When tin telluride (space group No. 194) is calculated with r2SCAN+rVV10, the magnetization M is 0.0 Bohr magnetons per atom.